Computed values

Compound & Symmetry & System & Functional & Result \\
\hline
BaPbTi$_2$O$_6$ & P4mm, No. 99 & - & HSE06 & total magnetic moment per atom 0.00 μB/atom \\
Bi$_7$ZrGe$_8$Te$_{20}$ & P3m1, No. 156 & - & r²SCAN+D4 & V/N 31.3 Å³/atom \\
IrCu3 & R-3m & - & r2SCAN & V/N 12.4 Å³/atom \\
(11$\bar{3}$)-oriented LaPt$_2$Al$_3$ surface & C2/m, No. 12 & - & r2SCAN & specific surface energy 1.23 J/m² \\
YBiTe$_3$ & R3m, No. 160 & - & r²SCAN+rVV10 & minimum anti-site pair energy 0.05 eV \\
TlHoS$_2$ & R$\bar{3}$m, No. 166 & - & r²SCAN+rVV10 & rigidity modulus 31 GPa; E-modulus 78 GPa \\
LuTiTaO$_6$ & P2$_1$/c, No. 14 & - & r2SCAN & E$_f$ -3.46 eV per atom \\
BaSb$_2$O$_4$ & C2/m, No. 12 & - & r²SCAN+rVV10 & E$_f$ -2.01 eV per atom \\
YFeB2 & Pnma & (112) surface & r2SCAN & specific surface energy 1.94 J/m² \\
HoRh3As2 & C2/m & (11-3) surface & r2SCAN & specific surface energy 1.32 J/m² \\
MnRuP & P$\bar{6}$2m, No. 189 & - & r2SCAN & crystal density 7.75 g/cm³; formation energy with respect to competing phases 14 meV atom⁻¹; atomization energy per atom 4.97 eV per atom; electronic DOS g(E$_F$) 0.27 per eV per atom \\
(10$\bar{1}$2)-oriented ordered Mn$_5$Ge$_{1.5}$Si$_{1.5}$ surface & P$\bar{6}$2m, No. 189 & - & r2SCAN & specific surface energy 1.42 J/m² \\
K2Ag4S3 & C2/m & - & r²SCAN+rVV10 & crystal density 5.01 g/cm³; formation energy with respect to competing phases -16 meV atom⁻¹; atomization energy per atom 3.24 eV per atom \\
Ti$_6$CSe$_2$ & C2/m, No. 12 & - & r2SCAN & equilibrium crystal shape (ECS) elongation 1.17; flatness of the Wulff polyhedron 1.398; Wulff area ratio A$_{hkl}$/A$_{total}$ for the dominant form 30 %; weighted surface energy γ̄ (Wulff shape) 1.53 J/m²; formation energy E$_f$ of 5 nm NPs -0.677 eV per atom; Wulff shape sphericity Ψ 0.90 \\
(311)-oriented Ti$_2$TcIr surface & Fm$\bar{3}$m, No. 225 & - & r²SCAN+rVV10 & electron work function 3.78 eV \\
(221)-oriented TiNbRu$_2$ surface & Fm$\bar{3}$m, No. 225 & - & r²SCAN+rVV10 & specific surface energy 2.83 J/m² \\